Simulation summary

Q: What does DD-r2SCAN give for the (Sn_Si + Fᵢ) complex in silicon-I (total magnetic moment 0 μB for q = +1 and 1 μB for q = 0, metastable configuration at q = +1) (remark: it has rearranged away from the named sites; one charge is never the lowest (negative U); the pair isn't bound at some charges; such values missed their lab check)?
A: The vertical photoionization energy (electron release from charge 0) is 0.32 eV and the vertical emission energy if radiative (hole capture at charge 0) is 0.82 eV.

Task: estimate the rev-vdW-DF2 result for NH2 adsorbed on Mo(110) precovered with 1.1 PhMe per nm² (surface cell area 1.75 nm²).
Answer: net Bader charge on the adsorbate -0.53 e, work function change on adsorption -0.18 eV and highest harmonic wavenumber of the adsorbate 3397 cm-1